First-principles data

crystal & symmetry & case & functional & remark & result \\
\hline
pristine AlN(10$\bar{1}$0) & - & etch step *NH + HBr(g) → Br (on 1 Al) + *NH-H (HBr splitting its H-Br bond; once the site has reacted with 1 HBr), cell area 0.93 nm² & HSE06-D3(BJ)//r²SCAN+rVV10 & not checked against measurements & energy barrier from the adsorbed reactants to the transition state 0.38 eV; ΔE‡ measured from the separated reactants -0.41 eV; E$_{a}$ (reverse) 2.03 eV \\
Si(100)-(2×1), with one H on each dimer atom & - & reaction Si-H* + Si2H6 → Si-SiH3* + SiH4, 1.18 nm² cell & r²SCAN+rVV10 & - & Si-Si separation at the saddle point (bond formed in the reaction) 2.46 Å; d$_{TS}$(Si–H) of the bond formed in the reaction 1.84 Å; d$_{TS}$(Si–H) of the bond cleaved in the reaction 1.85 Å; Si-Si distance at the transition state, for a bond that the reaction breaks 2.48 Å; minimum possible magnitude of the transition state's imaginary frequency 726 cm⁻¹; ΔE$_{ZPE}$ of the transition state with respect to the isolated reactants -0.03 eV \\
zinc-blende GaAs & F-43m & interstitial Fe, charge +1, 3 unpaired electrons, no free-carrier scattering, 1e20 defects/cm³ & r²SCAN + T-matrix and Boltzmann transport & this method missed its lab check on dopants that give free carriers; the defect's scattering is probably a little low; leaves out scattering by the defect's spin or reorientation & lattice thermal conductivity κ$_{L}$ at room temperature with the defect modeled as a massless force-constant perturbation 24.6 W/mK \\
amorphous HfO2 with 6.7 OH per nm² & - & MoO2Cl2 adsorbed on a full inhibitor layer of acetic acid (bound by AcOH + OH* → C2H3O2* + H2O; 6.7 per nm²), 1.19 nm² cell, gas at 10 Pa & transition-state theory on HSE06-D3(BJ)//r²SCAN+rVV10 & not checked against measurements; one patch of a glass that a learned potential made; with estimated vibrations & log10(θ) at adsorption-desorption equilibrium for the intact molecule, 400 °C, reactions ignored -5.6 \\